Q: What does transition-state theory on optB88-vdW//r2SCAN+rVV10 (no better than guessing on published processes) give for the initial uptake of SiH2I2 after the inhibitor (dimethylamino)trimethylsilane (100 Pa; a full layer wherever it stays) on clean Cu(111) vs. SiOCH modelled as methylated a-SiO2 with 2.8 Si-CH3/nm² and 1.4 OH/nm² (precursor pressure of 10 Pa) (remark: r2SCAN+rVV10 missed its lab check on sticking probabilities; first steps on ideal surfaces, not a film's selectivity; one patch of a glass that a learned potential made; the slab may have a lower form; this approach missed its lab check on selectivity; uptake on Cu(111) may be too high; uptake on SiOCH may be too low)?
A: The log10 of the Cu(111)/SiOCH uptake rate ratio at 250 °C is 12.3, the log10 of the Cu(111)/SiOCH uptake rate ratio at 400 °C is 10.7 and the log10 of the Cu(111)/SiOCH uptake rate ratio at 550 °C is 9.5.